With r²SCAN, we obtain for SnNiSc (P63mc, hexagonal) a net magnetic moment μ of 0.0 Bohr magnetons per atom.

With HSEsol, we obtain for SrMgZnN2 (P3m1) a net magnetic moment μ of 0.0 Bohr magnetons per atom.

Calculations on PbSrK2 (P63/mmc, hexagonal) with r2SCAN+rVV10 yield a net magnetic moment μ of 0.0 Bohr magnetons per atom.

With r²SCAN, we obtain for YCo6 (Pnnm) a net magnetic moment μ of 1.4 Bohr magnetons per atom.

Calculations on Nb6Mn3O11 (P-3m1, trigonal) with r2SCAN+U (remark: the magnetic order is undecided) yield a net magnetic moment μ of 0.0 Bohr magnetons per atom.

With r2SCAN+rVV10, we obtain for Mn5MgTe8 (P-3m1, trigonal) (remark: the magnetic order is undecided) a net magnetic moment μ of 0.3 Bohr magnetons per atom.

With r²SCAN, we obtain for AlIrSc (Pnma, orthorhombic) a net magnetic moment μ of 0.0 Bohr magnetons per atom.

Calculations on TaCsTe3 (P63/mmc, hexagonal) with PBE yield a net magnetic moment μ of 0.0 Bohr magnetons per atom.